First-principles data

Task: estimate the r²SCAN+rVV10 result for a bilayer of PtSSe (S-Pt-Se from the bottom) sliding from AbC AcB to AbC BaC stacking (sites lettered from the bottom, anions in capitals) (remark: not checked against measurements).
Answer: unsigned potential step across a free-standing PtSSe layer on this lattice 0.737 V, change in the vacuum-to-vacuum electric potential difference, top minus bottom -179.7 mV, switchable P_2D (half the absolute change in vertical dipole per area) 0.795 pC/m, work of separation of the AbC BaC stacked bilayer 20.57 meV Å⁻², sliding barrier out of AbC BaC stacking 28.68 meV per unit cell and area-normalized sliding barrier from AbC BaC stacking 2.546 meV Å⁻²